Calculated properties

Within DFT-PBE, AlGaNAs in P3m1, No. 156 is found to have a density of states within about 0.2 eV of the Fermi level of 0.149 states/eV per atom. Within rev-vdW-DF2, a sheet of CrBiS2Br2 in Pmm2, No. 25 (2 monolayers) is found to have a density of states within about 0.2 eV of the Fermi level of 0.240 states/eV per atom, a spin polarisation near the Fermi level of 99.98 % and a largest spin moment on one atom of 2.982 μB.